First-principles data

- monoclinic MnI2 (C2/m, No. 12): r2SCAN+D3(BJ) magnetic moment 0.00 μB per atom